lattice diffusion of Th in fcc Ir was studied in DFT-PBEsol (remark: the same calculation in r2SCAN missed its lab check), where its energy barrier for migration of the pair formed by Th on an Ir site and an Ir vacancy equals 2.65 eV.